Simulation summary

[r2SCAN] ScMgAu2 (space group Fm-3m): Sc 3d PDOS per atom integrated over occupied states = 2.0, normalized first moment of the occupied Sc 3d projected density of states about EF = -2.43 eV, Au 5d PDOS per atom integrated over occupied states = 9.7, normalized first moment of the occupied Au 5d projected density of states about EF = -5.09 eV
[r²SCAN+rVV10] Fr1 Lu1 Po2 (space group R-3m): Lu 5d PDOS per atom integrated over occupied states = 1.8, barycentre of the filled part of the Lu 5d band referenced to the valence band edge Ev = -2.62 eV, Lu 4f PDOS per atom integrated over occupied states = 14, barycentre of the filled part of the Lu 4f band referenced to the valence band edge Ev = -5.34 eV, Po 6p PDOS per atom integrated over occupied states = 4.8, barycentre of the filled part of the Po 6p band referenced to the valence band edge Ev = -1.88 eV
[r2SCAN] Mg3Ga (space group P63/mmc): Ga 4s PDOS per atom integrated over occupied states = 1.7, normalized first moment of the occupied Ga 4s projected density of states about EF = -6.23 eV, Ga 4p PDOS per atom integrated over occupied states = 3.6, normalized first moment of the occupied Ga 4p projected density of states about EF = -2.62 eV
[r²SCAN+rVV10] Ga2Te2Se (space group Cc): Ga 4s PDOS per atom integrated over occupied states = 1.1, barycentre of the filled part of the Ga 4s band referenced to the valence band edge Ev = -7.03 eV, Ga 4p PDOS per atom integrated over occupied states = 1.9, Te 5s PDOS per atom integrated over occupied states = 1.7, barycentre of the filled part of the Te 5s band referenced to the valence band edge Ev = -11.01 eV, Te 5p PDOS per atom integrated over occupied states = 4.2
[r2SCAN] Mo1 V1 W2 (space group Fm-3m): V 3d PDOS per atom integrated over occupied states = 3.9, normalized first moment of the occupied V 3d projected density of states about EF = -1.77 eV, W 5d PDOS per atom integrated over occupied states = 4.9, normalized first moment of the occupied W 5d projected density of states about EF = -2.58 eV, Mo 4d PDOS per atom integrated over occupied states = 5.3, normalized first moment of the occupied Mo 4d projected density of states about EF = -2.88 eV
[r²SCAN+rVV10] Cr1 Ge1 Te3 Tl1 (space group P2_1/m): Tl 6s PDOS per atom integrated over occupied states = 1.9, normalized first moment of the occupied Tl 6s projected density of states about EF = -5.60 eV, Tl 6p PDOS per atom integrated over occupied states = 1.1, Cr 3d PDOS per atom integrated over occupied states = 4.8, normalized first moment of the occupied Cr 3d projected density of states about EF = -2.46 eV, Ge 4s PDOS per atom integrated over occupied states = 1.6
[r2SCAN] barium diphosphate (space group P1): Ba 5p PDOS per atom integrated over occupied states = 5.9, barycentre of the filled part of the Ba 5p band referenced to the valence band edge Ev = -10.17 eV, P 3p PDOS per atom integrated over occupied states = 1.1, barycentre of the filled part of the P 3p band referenced to the valence band edge Ev = -4.82 eV, O 2p PDOS per atom integrated over occupied states = 5.1, barycentre of the filled part of the O 2p band referenced to the valence band edge Ev = -2.37 eV
[r²SCAN+rVV10] Na1 Rb2 Se4 V1 (space group Fddd): Rb 4p PDOS per atom integrated over occupied states = 6.0, barycentre of the filled part of the Rb 4p band referenced to the valence band edge Ev = -10.43 eV, V 3d PDOS per atom integrated over occupied states = 3.7, barycentre of the filled part of the V 3d band referenced to the valence band edge Ev = -1.99 eV, Se 4p PDOS per atom integrated over occupied states = 4.8, barycentre of the filled part of the Se 4p band referenced to the valence band edge Ev = -1.55 eV
[r2SCAN] Pd8Zn2Bi (space group C2/m): Pd 4d PDOS per atom integrated over occupied states = 9.4, normalized first moment of the occupied Pd 4d projected density of states about EF = -2.64 eV, Zn 3d PDOS per atom integrated over occupied states = 10, normalized first moment of the occupied Zn 3d projected density of states about EF = -7.10 eV, Bi 6s PDOS per atom integrated over occupied states = 1.7, normalized first moment of the occupied Bi 6s projected density of states about EF = -11.51 eV
[r2SCAN] In1 O8 Se2 V1 (space group Pm): In 5s PDOS per atom integrated over occupied states = 0.5, barycentre of the filled part of the In 5s band referenced to the valence band edge Ev = -5.61 eV, In 5p PDOS per atom integrated over occupied states = 0.8, barycentre of the filled part of the In 5p band referenced to the valence band edge Ev = -4.05 eV, V 3d PDOS per atom integrated over occupied states = 2.9, barycentre of the filled part of the V 3d band referenced to the valence band edge Ev = -3.17 eV
[r²SCAN+rVV10] C16H15IN2 (space group P-1): I 5p PDOS per atom integrated over occupied states = 5.7, barycentre of the filled part of the I 5p band referenced to the valence band edge Ev = -0.49 eV
[r2SCAN] Fe2 Sc1 V1 (space group P4/mmm): Sc 3d PDOS per atom integrated over occupied states = 2.0, normalized first moment of the occupied Sc 3d projected density of states about EF = -1.59 eV, V 3d PDOS per atom integrated over occupied states = 3.9, normalized first moment of the occupied V 3d projected density of states about EF = -2.23 eV, Fe 3d PDOS per atom integrated over occupied states = 6.8, normalized first moment of the occupied Fe 3d projected density of states about EF = -2.54 eV
[r2SCAN] K2MgSiO4 (space group Pca21): K 3p PDOS per atom integrated over occupied states = 6.0, barycentre of the filled part of the K 3p band referenced to the valence band edge Ev = -12.04 eV, Si 3p PDOS per atom integrated over occupied states = 0.9, barycentre of the filled part of the Si 3p band referenced to the valence band edge Ev = -3.24 eV, O 2p PDOS per atom integrated over occupied states = 5.3, barycentre of the filled part of the O 2p band referenced to the valence band edge Ev = -1.74 eV
[r2SCAN] ScPt4Zn3 (space group I4/mmm): Sc 3d PDOS per atom integrated over occupied states = 1.9, normalized first moment of the occupied Sc 3d projected density of states about EF = -3.16 eV, Pt 5d PDOS per atom integrated over occupied states = 9.2, normalized first moment of the occupied Pt 5d projected density of states about EF = -3.51 eV, Zn 3d PDOS per atom integrated over occupied states = 10, normalized first moment of the occupied Zn 3d projected density of states about EF = -7.43 eV
[r²SCAN+rVV10] As3 Ba6 N1 (space group R-3): Ba 5p PDOS per atom integrated over occupied states = 6.0, barycentre of the filled part of the Ba 5p band referenced to the valence band edge Ev = -13.00 eV, As 4s PDOS per atom integrated over occupied states = 1.8, barycentre of the filled part of the As 4s band referenced to the valence band edge Ev = -8.72 eV, As 4p PDOS per atom integrated over occupied states = 4.8, barycentre of the filled part of the As 4p band referenced to the valence band edge Ev = -0.79 eV
[r2SCAN] Al3 Ge1 Pt4 Sr2 (space group P-4m2): Pt 5d PDOS per atom integrated over occupied states = 9.2, normalized first moment of the occupied Pt 5d projected density of states about EF = -3.73 eV, Al 3p PDOS per atom integrated over occupied states = 2.2, normalized first moment of the occupied Al 3p projected density of states about EF = -3.36 eV, Ge 4s PDOS per atom integrated over occupied states = 1.5, normalized first moment of the occupied Ge 4s projected density of states about EF = -8.87 eV